Crystal	Symmetry	Case	Theory	Remark	Result	measured
ordered Zr0.5Ti0.5Re2	P63mc, #186	-	PET-OMat-S (machine-learned potential)	-	Hill shear modulus 59.43 GPa; E_Hill 165.3 GPa; maximum zone-centre vibrational frequency of the computational cell 257.7 cm^-1; energy relative to the composition-weighted average of ZrRe2 and TiRe2 in their P63/mmc forms 4.538 meV/atom; Poisson's ratio (Voigt–Reuss–Hill average) 0.391; aggregate compressional wave velocity VP 4.796 km/s	-
VSiC2(11-20) surface	R3m, #160	film 7.7 angstroms in thickness	GGA-PBEsol	-	average nearest-neighbor distance 1.854 Å; film thickness (nucleus to nucleus) 6.216 Å; minimum distance between any two atoms 1.795 Å	-
β-Ge3N4	-	Al-for-Ge substitution (AlGe), substituted fraction x = 1/12	GGA-PBEsol	doubtful: it includes the strain energy of another functional's geometry	ΔE_sub -1.01 eV	-
Ni3CoFe8Mn4	I4mm, #107	-	r²SCAN	-	cell volume per atom 12.0 Å³/atom	-
rock salt NaI(110) surface	-	film 11.3 angstroms in thickness	r²SCAN	-	E_vac − E_CBM 1.92 eV	NaI (Fm-3m): electron affinity 1.5 eV
Al2Ga2N3P	P3m1, #156	neutral antisite Ga on the Al sublattice (GaAl) (next to 1 N), supercell size: 32 atoms, reference: pure elements	PET-MAD-S 1.6 (machine-learned potential)	-	formation energy E_f 0.81 eV	-
ε-TaN(10-10) surface	P-62m, #189	film 12.1 angstroms in thickness	revPBE	-	density of states within about 0.2 eV of the Fermi energy 0.350 states/eV per atom	-
Ti2CN	Pmmn, #59	neutral antisite N on the C sublattice (NC), supercell size: 32 atoms, reference: pure elements	PET-OMAD-S (machine-learned potential)	-	formation energy E_f -2.02 eV	-
CuPd2Li(110) surface	Fm-3m, #225	film 10.6 angstroms in thickness	GGA-PBEsol	doubtful	density of states within about 0.2 eV of the Fermi energy 0.546 states/eV per atom	-
NbLa3O7	Cmcm, #63	-	MACE-MPA-0 (machine-learned potential)	-	formation energy -3.45 eV/atom	-
CuCo(100) surface	C2/m, #12	film 4.1 angstroms in thickness	GGA-PBE	-	surface energy σ 1.57 J/m²	-
sinoite (Si2N2O)	-	B-for-Si substitution (BSi), substituted fraction x = 1/12	MS2	-	cell spin magnetic moment 1 μB; max. atomic spin moment ms 0.317 μB	-
Ga2InP2As(100) surface	Imm2, #44	film 6.1 angstroms in thickness	HSE06@PBE	-	ionization energy 5.56 eV	-
zinc blende Sn0.5Ge0.5(110) surface	-	d_slab = 10.8 Å, hydrogen termination	GGA-PBE	-	ionization energy 4.54 eV	-
PbInPtNa(110) surface	F-43m, #216	film 4.9 angstroms in thickness	LDA	-	WF 3.33 eV	-
CuPt-ordered GaAlAs2	R3m	(11-20) surface, 6.1 Å film	GGA-PBE	-	ionization energy 5.20 eV	-
SnSi5C6	P3m1, #156	neutral H interstitial (H_i), supercell size: 48 atoms, reference: pure elements	MACE-MPA-0+D3(BJ) (machine-learned potential)	-	formation energy E_f 0.55 eV	-
InYTe2Cl2	Pc, #7	-	PET-OMat-S+D3(BJ) (machine-learned potential)	-	cell volume per atom 33.2 Å³/atom	-
W2GeSi3	P4mm	-	MACE-MPA-0 (machine-learned potential)	-	formation energy -0.25 eV/atom	-
ordered Sn0.75Ge0.25Te0.5S0.5Se	-	two-dimensional crystal	LDA	doubtful	WF 5.30 eV	-
ordered W0.75Mo0.25S0.5Se1.5	Cm, #8	neutral antisite Se on the S sublattice (SeS) (site 2 of 2), supercell size: 24 atoms, reference: pure elements	MACE-MPA-0 (machine-learned potential)	doubtful: it includes the strain energy of another functional's geometry	formation energy E_f 0.44 eV	-
rhombohedral CrCl3	-	two-dimensional crystal, 1L	rev-vdW-DF2	-	E_vac − E_CBM 4.99 eV	-
GaInNAs(11-20) surface	R3m, #160	film 5.6 angstroms in thickness	PBE+D3	-	ionization energy 4.62 eV	-
AlIn2As2Sb(100) surface	Imm2, #44	film 4.4 angstroms in thickness	HSE06+D3(BJ)	-	ionization energy 5.53 eV	-